Calculations on Er2Mg3Ru (P4/mmm) with r2SCAN yield a maximum phonon energy of 31 meV.